DFT results

| Compound | Symmetry | System | Functional | Remark | Total magnetization of the cell [Bohr magnetons] | Maximum atom-resolved spin moment [Bohr magnetons] |
|---|---|---|---|---|---|---|
| Al1 As1 Ca1 O1 | P6₃mc | neutral native aluminum interstitial, 32-atom simulation cell | HSE06 | doubtful | 0.500 | 0.019 |